ωB97M-V//r2SCAN+rVV10 with a CCSD(T) cluster correction run on α-cristobalite SiO2(101) with 4.9 single silanols per nm², reaction O-H* + SiH3(NiPr2) → O-SiH3* + HNiPr2 (first ligand exchange), 1.63 nm² cell (remark: r2SCAN+rVV10 missed its lab check on barriers) finished: activation energy from the adsorbed state = 0.36 eV, ΔETS with reactants at infinite separation as reference = -0.46 eV, reverse barrier height with respect to the products in their adsorbed state = 0.78 eV, energetic span of the reaction path, desorption included (largest rise from any state to a later one) = 0.46 eV